| compound | symmetry | method | result |
|---|---|---|---|
| Ti₂O(PO₄)₂·H₂O | P2₁ | DFT-r2SCAN | hole effective mass mh* at 2° from [001] 2.8 m₀; mh* along b 3.0 m₀; hole effective mass at 2° from the normal to the bc plane 8.3 m₀ |
| KCuBr₂ | Cmcm | r²SCAN+rVV10 | hole effective mass along c 1.1 m₀; hole effective mass along the a axis 4.5 m₀; mh* along b 11 m₀ |
| CsNaP3 | Fmmm | r²SCAN+rVV10 | hole effective mass along the a axis 0.46 m₀; mh* along b 0.48 m₀; hole effective mass along c 1.1 m₀ |
| CuUBr₆ | C2 | r²SCAN+rVV10 | hole eff. mass (14° from [101]) 10 m₀; mh* along b 17 m₀; hole eff. mass (12° from [101̄]) 24 m₀ |
| K₂CeCuF₈ | P1̄ | DFT-r2SCAN | hole effective mass along the a axis 2.9 m₀ |
| LaTa3O9 | Pnma | DFT-r2SCAN | hole effective mass along c 2.3 m₀; mh* along b 2.4 m₀; hole effective mass along the a axis 2.9 m₀ |
| MgCrSF₅ | P1̄ | r²SCAN+U | hole effective mass along the a axis 0.42 m₀ |
| sodium orthostannate | P1̄ | DFT-r2SCAN | hole eff. mass (12° from [111̄]) 13 m₀; hole eff. mass (5° from [101]) 19 m₀; hole eff. mass (28° from [11̄0]) 40 m₀ |
| CsAcSe₂ | R3̄m | r²SCAN+rVV10 | effective hole mass parallel to the ab plane 1.3 m₀; hole effective mass along c 2.5 m₀ |
| Mg₂TeS | R3m | r²SCAN+rVV10 | effective hole mass parallel to the ab plane 0.64 m₀; hole effective mass along c 25 m₀ |
| C30H18N4O6 | P1 | r²SCAN+rVV10 | hole eff. mass (3° from [111]) 18 m₀ |
| chalcopyrite LiGaTe2 | I-42d | r²SCAN+rVV10 | effective hole mass parallel to the ab plane 0.67 m₀; hole effective mass along c 0.44 m₀ |
| C₁₆H₁₁Cl₃O₅ | P1̄ | r²SCAN+rVV10 | mh at 2° to [100] 4.2 m₀; effective mass of holes at 3° to the b-axis 20 m₀ |
| beta-BaV₂(P₂O₇)₂ | - | r²SCAN+U | effective mass of holes at 3° to the b-axis 2.2 m₀; hole effective mass mh* at 18° from the (001) normal 7.5 m₀ |
| iron orthotitanate | C2/c | r²SCAN+U | hole eff. mass (2° from [101]) 4.0 m₀; mh* along b 6.9 m₀ |
| La5AgTi2O7S5 | Pnma | DFT-r2SCAN | mh* along b 1.1 m₀; hole effective mass along the a axis 3.3 m₀; hole effective mass along c 3.5 m₀ |